When a neutral Se vacancy (site 3 of 6) in Ga8TeSe6S (P3m1) (48-atom cell, from the pure elements) is calculated with rVV10, the defect formation energy is 2.69 eV.